Crystal & System & Functional & Remark & Longest I-Si bond length in the adsorbate [angstrom] & d_Si–H of the adsorbed species [angstrom] \\
\hline
SiH$_2$I$_2$ adsorbate on RuSi(110) in the CsCl structure, terminated by both Ru and Si, carrying 12.3 preadsorbed O per nm² & surface cell area 0.97 nm² & rev-vdW-DF2 & the surface itself rearranges; the layer rearranges into a lower form than its reference; it may split as it lands; the search may have missed a lower arrangement of the layer; may include a further rebuilding of the surface & 2.46 & 1.49 \\